Simulation summary

At the r²SCAN+rVV10 level, a full inhibitor layer of ethanol (bound by EtOH + OH* → C2H5O* + H2O) on OH-covered wurtzite CoO(0001) (5.7 bridging OH/nm²) as a model for the native oxide on Co (inhibitor coverage 5.7 nm⁻² (molecules), 1.40 nm² cell) shows a diameter of the largest hole left once the weakest-bound molecule is removed of 1.7 Å, a θ_vdW of 0.92, a D_max of the openings in the layer of 1.2 Å and a mean z_top of the molecules above the surface of 2.9 Å.